Calculated properties

KBa2O6Cl (No. 166) by r²SCAN (remark: doubtful: two programs disagree under PBEsol) → hole effective mass (harmonic mean over directions) 2.673 m₀
In2GaSe2S (No. 156), under 1.5 GPa by r2SCAN+D3(BJ) → hole effective mass (harmonic mean over directions) 0.257 m₀
Ba6HfTi3O14 (Amm2), on the lattice of Ba6HfZr3O14 by GGA-PBEsol (remark: doubtful) → hole effective mass (harmonic mean over directions) 5.124 m₀
Hf3ZrO8 (No. 121), -1% equibiaxial strain in (001) by LDA (remark: doubtful) → hole effective mass (harmonic mean over directions) 1.192 m₀
CH7In3O (No. 2) by LDA → hole effective mass (harmonic mean over directions) 1.171 m₀
Ag3TaS3Te (R3m) by GGA-PBEsol → hole effective mass (harmonic mean over directions) 0.622 m₀, modulus of rigidity (Hill average) 13.68 GPa, Young's modulus (Voigt–Reuss–Hill average) 35.20 GPa, single-crystal elastic constant C11 49.27 GPa, single-crystal elastic constant C12 18.87 GPa
MgBeZn2O4 (No. 121) by r²SCAN → hole effective mass (harmonic mean over directions) 0.927 m₀
BaSi4O9 (No. 5) by r2SCAN+rVV10 (remark: doubtful) → hole effective mass (harmonic mean over directions) 2.089 m₀
RbNaBa2P2 (No. 115) by AM05 → hole effective mass (harmonic mean over directions) 1.178 m₀, modulus of rigidity (Hill average) 10.30 GPa, Young's modulus (Voigt–Reuss–Hill average) 27.28 GPa, single-crystal elastic constant C11 40.66 GPa, single-crystal elastic constant C12 24.27 GPa
InGaSe2 (No. 156) by PBEsol+D3(BJ) → hole effective mass (harmonic mean over directions) 0.178 m₀
CH4N2Te (Pnma) by TASK (remark: doubtful) → hole effective mass (harmonic mean over directions) 1.653 m₀
KHSO3 (P-1) by TM (remark: doubtful) → hole effective mass (harmonic mean over directions) 4.538 m₀
Li2HgSiSe4 (No. 39) by SCAN+rVV10 → hole effective mass (harmonic mean over directions) 1.056 m₀
HgPb4S3Se2 (No. 139) by MGGAC → hole effective mass (harmonic mean over directions) 0.322 m₀
LiAlSiGeO6 (No. 3), +0.5% equibiaxial strain in (010) by r²SCAN → hole effective mass (harmonic mean over directions) 2.475 m₀, strain energy 0.196 meV/atom, half-trace of the in-plane stress tensor (compression negative) 0.586 GPa
Hf2SnGeO8 (I-4m2), +1.5% shear strain between [110] and [001] by r²SCAN (remark: doubtful) → hole effective mass (harmonic mean over directions) 1.557 m₀
CTe2 (No. 136) by vdW-DF-cx → hole effective mass (harmonic mean over directions) 0.485 m₀
Hf2GeSiO8 (No. 10) by r²SCAN → hole effective mass (harmonic mean over directions) 1.701 m₀
Na3Ba3Sb2Bi (No. 189), sheared by +3.6% between the [11-20] and [0001] axes by GLLB-SC → hole effective mass (harmonic mean over directions) 0.306 m₀
C5H7Br2N5 (Pnma), on the lattice of C5H7Cl2N5 by r2SCAN+D3(BJ) → hole effective mass (harmonic mean over directions) 1.639 m₀
LiIn5S4Se4 (No. 111), +2% strain along [110], no Poisson relaxation by r²SCAN (remark: doubtful) → hole effective mass (harmonic mean over directions) 0.571 m₀
Sc2Se3 (Fddd), -1.5% uniaxial strain along [001] by r²SCAN → hole effective mass (harmonic mean over directions) 0.326 m₀, strain energy 1.761 meV/atom, applied uniaxial stress (σ > 0 for tension) -1.477 GPa
alpha-CF4 (No. 15), under 6 GPa by GLLB-SC (remark: doubtful) → hole effective mass (harmonic mean over directions) 5.528 m₀
ScAl4N5 (No. 71) by LDA → hole effective mass (harmonic mean over directions) 0.507 m₀